Computed values

When AuAg (P21/m, #11) is calculated with optB88-vdW (remark: doubtful: it includes the strain energy of another functional's geometry), the formation energy from the elements is -0.04 eV atom⁻¹. When Ag0.5Au0.5 (alloy, Fm-3m) is measured, the formation enthalpy is -0.95 kcal/mol (solid solution).
When HgZn3S3Te (P3m1, #156) is calculated with PBEsol, the formation energy from the elements is -0.49 eV atom⁻¹.
When MgBeSnPbP4 (Aem2, #39) is calculated with SCAN (remark: doubtful: it includes the strain energy of another functional's geometry), the formation energy from the elements is -0.18 eV atom⁻¹.
When LiBrF6 (R-3m, #166) is calculated with LDA, the formation energy from the elements is -1.51 eV atom⁻¹.